DFT results

Formula; Symmetry; System; Functional; me* [m0]
Mg2SiO4; P-3m1, No. 164; +2% [0001] uniaxial strain; DFT (r2SCAN); 0.42